ZrSe₃ [No. 11] by LDA → DOS near E_F (about ±0.4 eV) 0.098 states/eV per atom
Ag₃In₄ [No. 38], cadmium-on-indium substitution (Cd_In) (11-fold site), doped with 25% cadmium by AM05 → DOS near E_F (about ±0.4 eV) 0.320 states/eV per atom
HfZrTiN₃ [No. 156], bismuth-on-hafnium substitution (Bi_Hf), 1-in-4 replacement by LDA → DOS near E_F (about ±0.4 eV) 0.320 states/eV per atom
body-centered cubic Mo by LDA → DOS near E_F (about ±0.4 eV) 0.623 states/eV per atom
Si₃C [No. 160], aluminum-on-silicon substitution (Al_Si) (next to 3 C), 1-in-21 replacement by PBEsol → DOS near E_F (about ±0.4 eV) 0.217 states/eV per atom
Hf₂ZrTiN₄ [No. 25], neutral vacant nitrogen site (Va_N) (site 1 of 4), 32-site supercell by PBE → DOS near E_F (about ±0.4 eV) 0.379 states/eV per atom
Fe [No. 69], with -1.2% equibiaxial strain applied parallel to (110) by PBE → DOS near E_F (about ±0.4 eV) 1.292 states/eV per atom, largest single-site spin moment (m_max) 1.509 μB; vs experiment: unstrained Fe (fcc, Fm-3m): ordered moment = 0.7 μB (for Fe, metastable fcc phase)
GeGa2Sb2Te7 [P3m1], neutral Sb vacancy (site 2 of 2), 36-atom cell by r²SCAN+rVV10 (remark: doubtful: the average over energy may be far from the value at the Fermi level itself, and can even change the other way) → DOS near E_F (about ±0.4 eV) 0.290 states/eV per atom
B20 AlPt by PBE (remark: doubtful) → DOS near E_F (about ±0.4 eV) 0.172 states/eV per atom
NbWMo2Ru2Al2 [P-4m2] by PBEsol → DOS near E_F (about ±0.4 eV) 0.887 states/eV per atom
Ga₃Te₄ [No. 227], zinc-on-gallium substitution (Zn_Ga) (4-fold site), doped with 8.33% zinc by LDA → DOS near E_F (about ±0.4 eV) 0.294 states/eV per atom
C15 YAl₂, germanium-on-aluminum substitution (Ge_Al), 1-in-16 replacement by r2SCAN → DOS near E_F (about ±0.4 eV) 0.420 states/eV per atom
SnSi₄C₂Ge₃ [No. 8], neutral native germanium interstitial (Geᵢ), 30-site supercell by r2SCAN → DOS near E_F (about ±0.4 eV) 0.040 states/eV per atom
HfSnSe4, sheet by PBE → DOS near E_F (about ±0.4 eV) 0.201 states/eV per atom
Pd2Cu3 [P4/mmm], Au substituting for Cu (site 2 of 4), 16.7% Au by LAK (remark: doubtful) → DOS near E_F (about ±0.4 eV) 0.389 states/eV per atom
skutterudite FeSb₃ by LDA → DOS near E_F (about ±0.4 eV) 0.796 states/eV per atom, spin polarisation of the electronic states near the Fermi level -45.80 %, largest single-site spin moment (m_max) 0.748 μB